DFT results

compound	case	functional	remark	isotropic ⁸⁹Y hyperfine coupling a [MHz]	axial ⁸⁹Y hyperfine coupling b (A∥ = a + 2b) [MHz]
C-type yttria	fluorine-hydrogen pair (F_{O}–H_{i}), charge -1, spin 1/2, about C1 symmetry, nucleus: Y with 6 O at 2.24 to 2.38 Å, 3.66 Å from the atom with the most spin	DD-PBE0 on HSE06 geometries	hardly checked against measurements for such a metal; the orbital term is left out, and may be large; the isotropic part lacks core polarization	-24.0	-3.15